Simulation summary

Within LDA, Hf3C2Si (P63/mmc) is found to have a formation energy from the elements of -0.94 eV atom⁻¹.